Crystal	System	Functional	Remark	Relative energy with respect to AbbA BccB stacking [meV per unit cell]	van der Waals gap (distance between facing atomic planes) [Å]
bilayer InSe (parallel orientation) at sliding coordinate 0.5 (0 = AbbA BccB, 1 = AbbA CaaC)	biaxial strain of +4%, stacking sequence read from the bottom up, capital letters denote anions	rev-vdW-DF2	not checked against measurements; sensitive to the choice of valence shells	26.36	3.080